With DD-RSH-CAM, we obtain for an O_{i} center in 3R-MoS2 a shortest O–S separation, defect charge 0 of 1.44 Å.